Compound, Space group, Case, Functional, Conduction-band effective mass [m0]
Ge5SiN8, No. 216, (111) in-plane biaxial strain of +1%, PBE, 0.39